{"formula": "gaseous SiF(NH2)", "case": "name: amidofluorosilicon", "xc": "G0W0@ωB97X-D3(BJ)//ωB97X-D3(BJ)", "remark": "not checked against measurements", "electron binding energy of occupied level 8, numbered downward from the highest with degenerate levels taken together [eV]": 27.5, "electron binding energy of occupied level 9, numbered downward from the highest with degenerate levels taken together [eV]": 36.5}
{"formula": "germanium", "case": "Al–Li defect pair (Al_Ge–Li_i), charge-state-specific ground-state geometry", "xc": "HSE06 hybrid DFT", "lowest principal value of the force dipole tensor at defect charge q = 0 (positive when it dilates the crystal) [eV]": 3.5, "middle principal value of the elastic dipole tensor Pij at q = 0 (positive = expands the crystal) [eV]": 3.5, "elastic dipole tensor, max. principal value (q = 0, > 0 for expansion) [eV]": 5.0}
{"formula": "amorphous InZnO_x (In/Zn = 1/2)", "case": "O atom (bonded to 1 In and 3 Zn; 3.94 Å from the defect) at interstitial H (charge -1; as H on metal; nearest metals Zn at 1.7 Å, Zn at 2.0 Å, In at 2.0 Å, In at 2.8 Å and Zn at 3.3 Å)", "xc": "LAK on r2SCAN geometries", "remark": "such values missed their lab check; a learned potential made the glass; it may ionize in a larger cell; usually not the lowest form at this charge", "¹⁷O quadrupole coupling C_Q (eQV_zz/h) [MHz]": 1.73}
{"formula": "Si2N2O", "sg": "Cmc21", "case": "Al on Si's site next to O on N's site, charge +1, spin 1/2, about C1 symmetry, nucleus: Si with 1 O at 1.61 Å and 3 N at 1.70 to 1.78 Å, 1.78 Å from the atom with the most spin", "xc": "r2SCAN on HSE06 geometries", "site spin magnetisation (Voronoi-cell integration) [electrons]": -0.006}
{"formula": "the reaction CH3NH* → CH2NH* + H* on Al-terminated D023-ZrAl3(110)", "xc": "r2SCAN+rVV10//rev-vdW-DF2", "remark": "the same calculation in rev-vdW-DF2 missed its lab check", "forward barrier Ea,fwd, referenced to the adsorbed reactant [eV]": 2.24}
{"formula": "antipolar orthorhombic (Pbca) ZrO2 with Sc on 12.5% of the cation sites and compensating vacancies on 3.12% of the O sites", "case": "clamped to the polar phase's (001) plane at -2% biaxial strain, in its own lowest orientation, one quasi-random Zr28Sc4O62 cell", "xc": "r2SCAN+rVV10", "average effective coordination number of Sc": 6.4, "d_mean(Sc), bond length [Å]": 2.136, "average effective coordination number of Zr": 6.6, "d_mean(Zr), bond length [Å]": 2.136, "average effective coordination number of O": 3.4, "d_mean(O), bond length [Å]": 2.136}
{"formula": "monoclinic (P21/c) Hf0.5Zr0.5O2 with Li on 6.25% of the cation sites and compensating vacancies on 4.69% of the O sites", "case": "stress-free, one quasi-random Hf15Zr15Li2O61 cell", "xc": "HSE06 on r2SCAN+rVV10 geometries", "remark": "not checked against measurements; the polar phase is strongly distorted", "energy above the polar orthorhombic phase (Pca2_1) [meV per formula unit]": -56.2}
{"formula": "amorphous In-Zn oxide (In:Zn = 1:1)", "case": "Zn atom (bonded to 3 O; to 4 O without the defect; 2.45 Å from the defect) at interstitial H (charge +1; as a hydroxyl; nearest metals Zn at 2.5 Å, In at 2.6 Å, In at 2.6 Å, In at 2.7 Å and In at 3.1 Å)", "xc": "LAK on r2SCAN geometries", "remark": "such values missed their lab check; a learned potential made the glass; includes a lasting rearrangement of the glass", "zinc-67 quadrupolar coupling C_Q [MHz]": 58.7}
{"formula": "gas-phase reaction CHCCHCCO → CHCCHC + CO", "xc": "a collision-limit estimate on PBE0-D3(BJ) with Lindemann falloff", "remark": "not checked against measurements; a species has a lower, rearranged form; the products need a change of spin", "log10 of the upper limit to the rate constant in s⁻¹ at 300 °C in 100 Pa of N2": -19.4}
{"formula": "silicon", "case": "Cu interstitial, charge state q = 0, spin S = 1/2, defect density 1×10²⁰ cm⁻³", "xc": "r2SCAN + T-matrix and Boltzmann transport", "remark": "this method missed its lab check; leaves out scattering by the defect's spin or reorientation; sensitive to a small gap between the defect's levels", "loss of lattice thermal conductivity (LTC) at 300 K [%]": 51, "extra thermal resistivity at T = 300 K [m K/kW]": 6.4}
{"formula": "cubic indium oxide", "case": "Zn–Zr defect pair (Zn_In–Zr_In), charge +1, spin 1/2, on the In site with 6 O at a mean 2.19 Å and the In site with 6 O at a mean 2.19 Å, about C1 symmetry, nucleus: In with 6 O at 2.14 to 2.27 Å, 2.27 Å from the atom with the most spin", "xc": "PBEsol on HSE06 geometries", "remark": "the isotropic part lacks core polarization", "isotropic hyperfine coupling constant a_iso for ¹¹⁵In [MHz]": -63.0, "axial hyperfine parameter b for indium-115 (with A∥ = a + 2b) [MHz]": -1.64}
{"formula": "niobium arsenide", "sg": "I4_1md", "case": "freestanding 1.13 nm (112) film, 10 atomic planes, asymmetric terminations, Nb-terminated upper surface with an ordered array of 3.2 N adatoms per nm², 300 K, current parallel to [11-1]", "xc": "RPBE on rescaled r2SCAN geometries", "remark": "not checked against measurements; functionals differ widely on its moments", "G_ball/W (ΔEF = -0.2 eV) [G₀/nm]": 2.05, "G_ball/W (ΔEF = -0.1 eV) [G₀/nm]": 2.26, "G_ball/W (ΔEF = +0.1 eV) [G₀/nm]": 2.95, "G_ball/W (ΔEF = +0.2 eV) [G₀/nm]": 2.86}
{"formula": "hydroxylated (0001) surface of α-Al2O3 at a bridging OH coverage of 15.3 nm⁻²", "case": "band of the O-H stretch of OH bonded to Hf (one mode per cell) at the reacting site after the step O-H* + O-Hf(OH)3* → (O)2Hf(OH)2* + H2O (earlier: HfCl4 binds at O-H and loses Cl as HCl, then H2O replaces the grafted group's Cl with OH, releasing HCl (three times)), in-plane cell area of 1.4 nm²", "xc": "rev-vdW-DF2", "remark": "the product may have lower forms", "avg. bond length (stretching bonds) [Å]": 0.969}
{"formula": "HfZrO4", "sg": "Pc", "case": "N on O's site next to Si on Hf's site, polar orthorhombic phase, Hf and Zr in alternate (001) planes, charge +2, spin 1/2, on the O site with 2 Hf and 2 Zr at a mean 2.19 Å, about C1 symmetry, nucleus: Hf with 7 O at 2.09 to 2.24 Å, 3.5 Å from the atom with the most spin", "xc": "r2SCAN on HSE06 geometries", "remark": "the isotropic part lacks core polarization", "¹⁷⁷Hf Fermi contact hyperfine interaction [MHz]": -5.12, "¹⁷⁷Hf anisotropic hyperfine parameter b (A∥ = a + 2b) [MHz]": -0.32}
{"formula": "N replacing O near the interface of SiO2 on the polar Al0.25Ga0.75N surfaces", "case": "a-SiO2, 1.3 Å from interface 1 on metal-polar Al0.25Ga0.75N(0001), 1 Ga + 2 Si nearest neighbours", "xc": "r2SCAN meta-GGA", "remark": "one site in one model; shallow levels aren't counted", "preferred charge state in the p-type limit (Fermi level at the Al0.25Ga0.75N VBM) [e]": 0.00, "charge state with the lowest formation energy for EF at the CBM of Al0.25Ga0.75N [e]": -1}
{"formula": "gas-phase dissociation ScCl3(py)⁺ → ScCl2(py)⁺ + Cl", "case": "py: pyridine", "xc": "ωB97M-V//ωB97X-D3(BJ)", "remark": "not checked against measurements", "0 K dissociation energy [eV]": 1.26}
{"formula": "cubic boron nitride", "case": "O–Si defect pair (O_N–Si_B), charge +1, spin 1/2, about Cs symmetry, nucleus: B with 4 N at 1.56 to 1.58 Å, 2.44 Å from the atom with the most spin", "xc": "HSE06 hybrid DFT", "remark": "this charge is never the stable one; in a test radical the isotropic part was over 25% off the all-electron value", "boron-11 hyperfine tensor eigenvalue closest to zero [MHz]": 4.10, "principal ¹¹B hyperfine coupling constant with the second-largest absolute value [MHz]": 4.73, "largest-magnitude principal value of the ¹¹B hyperfine tensor [MHz]": 5.96, "core-polarization contribution to the ¹¹B isotropic hyperfine coupling constant [MHz]": -0.01}
{"formula": "OH-terminated α-cristobalite SiO2(101) bearing 4.9 single Si–OH groups per square nanometer", "case": "N atom (in C2H7Cl2HfN2; bonded to H, N and Hf) of the adsorbed product of the step O-HfCl3* + Me2NNH2 → O-HfCl2(NHNMe2)* + HCl (earlier: HfCl4 binds at O-H and loses Cl as HCl), 0.61 nm⁻² coverage", "xc": "r2SCAN ΔSCF on r2SCAN+rVV10 geometries", "remark": "not checked against measurements; the product may have lower forms", "core-level N 1s binding-energy shift (relative to N bonded to 2 H and N in gaseous Me2NNH2) [eV]": -1.45, "initial-state part of the N 1s shift (relative to N bonded to 2 H and N in gaseous Me2NNH2) [eV]": 0.30, "final-state (screening) part of the N 1s shift (relative to N bonded to 2 H and N in gaseous Me2NNH2) [eV]": -1.75}
{"formula": "Al-Hf compound Al3Hf", "sg": "I4/mmm", "case": "isolated [100] wire in vacuum, 1.15 nm in diameter,, tI8 D0₂₂ lattice, 24 atoms per period along the axis, as Al18Hf6", "xc": "RPBE on rescaled r2SCAN geometries", "remark": "partly reconstructed from the ideal cut", "DOS at EF [states/(eV atom)]": 0.558}
{"formula": "diamond(100)-(2×1), with one H on each dimer atom, after replacing 1.0 H per nm² by Cl", "case": "reaction H(surface) + HCl(g) → Cl(surface) + H2(g), surface area of 1.01 nm² per cell", "xc": "rev-vdW-DF2//r2SCAN+rVV10", "remark": "r2SCAN+rVV10 missed its lab check on metals", "ΔEr averaged over coverage from 0 to this value [eV]": 0.52}
{"formula": "Ni3Si", "sg": "Pm-3m", "case": "Cr migration by the interstitial mechanism", "xc": "PBEsol on r2SCAN geometries", "magnetic moment of Cr at the transition state [Bohr magnetons]": 0.62}
{"formula": "the aqueous cleavage of the Si-Si bond of SiH(SiH3)2-SiH3 (a cluster model of silicon) by OH⁻", "case": "1 further explicit water, etchant at 1 mol/L, associative path", "xc": "DLPNO-CCSD(T)/CBS//B3LYP-D4 plus ωB97M-V/SMD solvation", "remark": "this method missed its lab check; with so few waters the separated reactants lie too high, so the etchant seems too reactive", "relative Gibbs energy of the post-reaction complex (25 °C, separated reactants as zero) [kJ mol⁻¹]": -65.5}
{"formula": "amorphous 3:2:1 indium-gallium-zinc oxide", "case": "O atom (bonded to 2 In and 1 Ga; 3.17 Å from the defect) at an O vacancy (charge +2; the missing O was bonded to 1 In and 2 Ga; nearest metals In at 2.2 Å, Ga at 2.4 Å, Ga at 3.2 Å, In at 3.7 Å and Ga at 3.8 Å)", "xc": "r2SCAN meta-GGA", "remark": "such values missed their lab check; a learned potential made the glass", "¹⁷O quadrupole coupling C_Q (eQV_zz/h) [MHz]": 4.83, "ηQ": 0.54}
{"formula": "polar orthorhombic (Pca21) HfO2 with In on 6.25% of the cation sites and compensating vacancies on 1.56% of the O sites", "case": "clamped to the polar phase's (111) plane at -2% biaxial strain, in its own lowest orientation, one quasi-random Hf30In2O63 cell", "xc": "HSE06 on r2SCAN+rVV10 geometries", "remark": "not checked against measurements", "total energy difference with respect to the Pca2_1 ferroelectric film [meV per formula unit]": -0.2}
{"formula": "rhodium", "sg": "Fm-3m", "case": "F randomly substituted for Rh, c = 12.0/100 per lattice site, no phonons, direction-averaged", "xc": "LDA + Kubo-Greenwood on PBEsol geometries", "remark": "the lattice partly rebuilt itself on relaxing", "ρ0 [μΩ cm]": 42.1, "specific residual resistivity of the defects ρ0/c [μΩ cm per % of sites]": 3.5}
{"formula": "F-43m InP host with scandium incorporated at 1.56% of the indium lattice positions (3.1×10²⁰ cm⁻³)", "case": "non-SOC calculation, ordered array of charge-neutral dopants, undoped r2SCAN+rVV10 cell parameters", "xc": "TASK on r2SCAN geometries", "remark": "the same calculation in HSE06 missed its lab check", "theoretical doping-induced band gap change between the host-like band edges [eV]": 0.061}
{"formula": "indium-doped Si3Ge (P-4m2) containing 1.9×10²⁰ cm⁻³ of substitutional In_Si (0.521% of that sublattice)", "case": "chemically ordered alloy, supercell of neutral dopants, mm2 dopant site with 2 Si and 2 Ge nearest neighbors, lattice constants from undoped r2SCAN, SOC not included", "xc": "TASK on r2SCAN geometries", "remark": "the same calculation in HSE06 missed its lab check; another form is close in energy, and other methods may prefer it", "theoretical band-gap change ΔEg for jellium hole doping of the pure host to the same carrier concentration [eV]": 0.004, "optical effective mass for the same hole doping modelled by a uniform neutralising background instead of dopants [mₑ]": 0.287, "unscreened plasma energy of the pristine host with as many holes and a uniform compensating background charge [eV]": 0.952}
{"formula": "surface-hydroxylated m-HfO2(001) (7.6 OH_br/nm²)", "case": "N atom (bonded to H and 2 C, and to Hf of the surface) of intact adsorbed HNMe2, 0.95 nm⁻² coverage", "xc": "r2SCAN+rVV10", "d(N–H) [Å]": 1.02, "minimum bond distance r_min(N–C) [Å]": 1.47, "distance from N to its farthest bonded C neighbor [Å]": 1.48, "N(adsorbate)-Hf(surface) bond distance [Å]": 2.46, "z coordinate relative to the highest non-hydrogen atom of the slab without adsorbate [Å]": 1.3}
{"formula": "O-substituted 2H-MoSe2 (P63/mmc, 6.25% of the Se sublattice, 2.0×10²¹ dopants/cm³)", "case": "layered bulk crystal, periodic neutral dopants, pristine r2SCAN+rVV10 cell, no SOC", "xc": "HSE06 on r2SCAN+rVV10 geometries", "remark": "this method missed its lab check; other states lie between the host-like edges", "theoretical doping-induced band gap change between the host-like band edges [eV]": -0.029}
{"formula": "abstraction reaction ZrF4 + SiCl3 → ZrF3 + SiCl3F in the gas phase", "xc": "transition-state theory with Eckart tunneling on PBE0-D3(BJ)//ωB97X-D3(BJ)", "remark": "not checked against measurements", "log10 of the bimolecular rate constant in cm³/(molecule·s) at 100 °C (high-pressure limit)": -18.8, "log10 of the bimolecular rate constant in cm³/(molecule·s) at 200 °C (high-pressure limit)": -17.9, "log10 of the bimolecular rate constant in cm³/(molecule·s) at 300 °C (high-pressure limit)": -17.3, "log10 of the bimolecular rate constant in cm³/(molecule·s) at 400 °C (high-pressure limit)": -16.9}
{"formula": "loss of one H atom from adsorbed C2H6 to the surface, forming C2H5* and H*, on Al-terminated Ni2Al3(10-11)", "xc": "rev-vdW-DF2", "remark": "this method missed its lab check", "forward barrier Ea,fwd, referenced to the adsorbed reactant [eV]": 1.05, "energy of the activated complex relative to the reactant in the gas phase [eV]": 0.83}
{"formula": "diffusion of the pair of substitutional S and a vacancy on Al sites along the coincidence interface of Al3Sc(111) with Si-terminated 3C-SiC(111)", "case": "4:13 supercell match, relative rotation 13.9°, with the strain (4.1% and 4.1%) applied to SiC", "xc": "r2SCAN meta-GGA", "remark": "this method missed its lab check; an idealized interface", "ΔE_seg (reference: same defect in bulk Al3Sc, negative = segregation favored) [eV]": -2.28}